Simulation summary

r2SCAN meta-GGA predicts that Fe₄Ta₄TiHf₇ (space group C2/m) has a Ti–neighbour distance averaged over the 13 closest atoms of 3.097 Å and a Hf–neighbour distance averaged over the 13 closest atoms of 3.020 Å.